First-principles data

r²SCAN run on (510) Mn3Pd7 surface (space group C2/m) (remark: on (510)) finished: r2SCAN E_act for surface dissociation of H2S (gas-phase initial state) = 0.00 eV